First-principles data

Hf(HN(CH3)2)(N(CH3)2)2(NH2)Cp adsorbed on Hf/N-terminated HfN(100)
functional: rev-vdW-DF2
nearest-neighbour Hf_ads–N_surf distance: 2.20 Å
minimum Hf-Hf bond length between adsorbate and surface: 3.19 Å
nearest-neighbour N_ads–Hf_surf distance: 2.25 Å
nearest-neighbour C_ads–Hf_surf distance: 2.60 Å
longest Hf-N bond length in the adsorbate: 2.66 Å
C–N bond length in the adsorbate: 1.47 Å